Calculated properties

When a Ga-for-Mn substitution (GaMn) in trigonal CaMn₂Bi₂ (space group #164) (1 out of 12) is calculated with LDA, the net magnetic moment of the simulation cell (spin only) is 5.937 Bohr magnetons and the largest atomic spin magnetic moment is 4.556 Bohr magnetons.
We ran BEEF-vdW on a neutral missing Li atom (VLi) in monoclinic K₃LiIrO₄ (space group #15) (periodic cell with 36 atoms) and found that its net magnetic moment of the simulation cell (spin only) is 7 Bohr magnetons and its largest atomic spin magnetic moment is 1.325 Bohr magnetons.